Calculated properties

Compound & System & Theory & Remark & Squared thickness-mode coupling factor k_t² [%] \\
\hline
wurtzite ZnO with Sc on 4.17% of the cation sites and compensating vacancies on 2.08% of the cation sites & stress-free, one quasi-random Zn45Sc2O48 cell & r2SCAN meta-GGA & not checked against measurements; functionals disagree widely & 25.2 \\
(Na, Y)-codoped w-ZnO with Na on 8.33% and Y on 8.33% of cation sites & fully relaxed, single Zn$_{40}$Na$_{4}$Y$_{4}$O$_{48}$ SQS & DFT (PBEsol) & not checked against measurements & 11.8 \\
(Mg, Ta)-codoped w-GaN with Mg on 4.17% and Ta on 2.08% of cation sites & fully relaxed, single Ga$_{45}$Mg$_{2}$TaN$_{48}$ SQS & DFT-LDA & not checked against measurements & 2.1 \\
wurtzite GaN with La on 16.7% of the cation sites & (0001) film at -3% biaxial strain, one quasi-random Ga40La8N48 cell & r2SCAN meta-GGA & not checked against measurements & 0.4 \\
wurtzite ZnO containing 50 at.% magnesium relative to total cations & fully relaxed, single Zn$_{24}$Mg$_{24}$O$_{48}$ SQS & r2SCAN+rVV10 & not checked against measurements & 16.0 \\
(Mg, Ti)-codoped w-AlN with Mg on 16.7% and Ti on 16.7% of cation sites & (0001) layer biaxially strained by -1%, one Al$_{32}$Mg$_{8}$Ti$_{8}$N$_{48}$ quasirandom cell, no configurational averaging & r2SCAN+rVV10 & this method missed its lab check & 8.2 \\
wurtzite AlN containing 4.17 at.% yttrium relative to total cations & fully relaxed, single Al$_{46}$Y$_{2}$N$_{48}$ SQS & DFT (PBEsol) & the same calculation in r2SCAN+rVV10 missed its lab check & 8.6 \\
wurtzite AlN with Ca on 12.5% of the cation sites and compensating vacancies on 4.17% of the N sites & stress-free, one quasi-random Al42Ca6N46 cell & HSE06 hybrid DFT & the same calculation in r2SCAN+rVV10 missed its lab check & 9.4 \\
wz-AlN with O impurities on 12.5% of anion lattice sites, compensated by vacancies on 4.17% of cation lattice sites & Al$_{46}$N$_{42}$O$_{6}$ supercell, cell shape and volume relaxed to zero stress & HSE06 hybrid DFT & the same calculation in r2SCAN+rVV10 missed its lab check & 6.6 \\
wurtzite GaN containing 41.7 at.% indium relative to total cations & fully relaxed, single Ga$_{28}$In$_{20}$N$_{48}$ SQS & r2SCAN meta-GGA & not checked against measurements & 2.6 \\
wurtzite AlN with Zn on 8.33% of the cation sites and Zr on 8.33% of the cation sites & (0001) film at -3% biaxial strain, one quasi-random Al40Zn4Zr4N48 cell & DFT-LDA & the same calculation in r2SCAN+rVV10 missed its lab check & 4.7 \\
(Zn, Si)-codoped w-AlN with Zn on 4.17% and Si on 4.17% of cation sites & fully relaxed, single Al$_{44}$Zn$_{2}$Si$_{2}$N$_{48}$ SQS & r2SCAN meta-GGA & the same calculation in r2SCAN+rVV10 missed its lab check & 5.8 \\
wurtzite Zn0.67Mg0.33O with S on 4.17% of the anion sites & stress-free, one quasi-random Zn32Mg16O46S2 cell & DFT-LDA & not checked against measurements & 12.1 \\
(Zn, Hf)-codoped w-AlN with Zn on 16.7% and Hf on 16.7% of cation sites & fully relaxed, single Al$_{32}$Zn$_{8}$Hf$_{8}$N$_{48}$ SQS & DFT (PBEsol) & the same calculation in r2SCAN+rVV10 missed its lab check & 14.1 \\
wurtzite Al$_{0.67}$Sc$_{0.33}$N with Zn on 18.8% of the cation sites and compensating vacancies on 6.25% of the N sites & fully relaxed, single Al$_{23}$Sc$_{16}$Zn$_{9}$N$_{45}$ SQS & r2SCAN+rVV10 & this method missed its lab check & 21.6 \\
wurtzite AlN containing 8.33 at.% indium relative to total cations & (0001) layer biaxially strained by 0%, one Al$_{44}$In$_{4}$N$_{48}$ quasirandom cell, no configurational averaging & DFT (PBEsol) & the same calculation in r2SCAN+rVV10 missed its lab check & 6.7 \\
AlN (wurtzite), In content 25% of all cation sites, In in alternate (0001) layers only & Al$_{36}$In$_{12}$N$_{48}$ supercell, cell shape and volume relaxed to zero stress & DFT (PBEsol) & the same calculation in r2SCAN+rVV10 missed its lab check & 4.5 \\
wurtzite ZnO containing 58.3 at.% magnesium relative to total cations & fully relaxed, single Mg$_{28}$Zn$_{20}$O$_{48}$ SQS & r2SCAN meta-GGA & not checked against measurements & 16.6 \\
wurtzite AlN with Dy on 8.33% of the cation sites & stress-free, one quasi-random Al44Dy4N48 cell & HSE06 hybrid DFT & the same calculation in r2SCAN+rVV10 missed its lab check & 8.7 \\
(Be, Ge)-codoped w-AlN with Be on 25% and Ge on 25% of cation sites & fully relaxed, single Al$_{24}$Be$_{12}$Ge$_{12}$N$_{48}$ SQS & DFT-LDA & the same calculation in r2SCAN+rVV10 missed its lab check & 3.3 \\
wurtzite AlN containing 33.3 at.% scandium relative to total cations & fully relaxed, single Al$_{32}$Sc$_{16}$N$_{48}$ SQS & HSE06 hybrid DFT & the same calculation in r2SCAN+rVV10 missed its lab check & 21.4 \\
wurtzite Ga$_{0.75}$Sc$_{0.25}$N containing 2.08 at.% gadolinium relative to total cations & fully relaxed, single Ga$_{35}$Sc$_{12}$GdN$_{48}$ SQS & DFT (PBEsol) & not checked against measurements & 7.5 \\
wurtzite AlN containing 33.3 at.% scandium relative to total cations & (0001) layer biaxially strained by -1%, one Al$_{32}$Sc$_{16}$N$_{48}$ quasirandom cell, no configurational averaging & r2SCAN+rVV10 & this method missed its lab check & 15.4 \\
wurtzite Al$_{0.75}$Sc$_{0.25}$N containing 8.33 at.% yttrium relative to total cations & (0001) layer biaxially strained by -2%, one Al$_{32}$Sc$_{12}$Y$_{4}$N$_{48}$ quasirandom cell, no configurational averaging & DFT-LDA & the same calculation in r2SCAN+rVV10 missed its lab check & 13.4 \\